compound, method, energy relative to the initial configuration [eV]
"Si: silicon with 1 B and 3 O added, and 1 Si removed, in charge state −1, structure df31c0", PBEsol, 0.29
"HfO2: polar orthorhombic HfO2 with 1 Si, 1 Y and 1 H added, and 2 Hf removed, structure af5ab6", PBEsol, -0.25
"SiO2: α-quartz with 1 Al, 1 C and 3 H added, and 2 Si removed, in charge state −1, structure b5d491", PBEsol, -0.01